Simulation summary

At the r²SCAN+D3(BJ) level, P at the Se position (P(Se)) in GeSe₂ in C2/m (1 of 24 replaced) shows a calculated largest energy gap near the Fermi level of 0.955 eV and a calculated electronic gap between occupied and empty levels of 0.955 eV. In the lab, undoped GeSe2 (amorphous, glass) shows an optical gap of 2.24 eV (approximate).

At the PBEsol level, Rb at the Cs position (Rb(Cs)) in Cs₂MoF₆ in P3̄m1 (1 of 6 replaced) shows a substitution energy of 0.14 eV.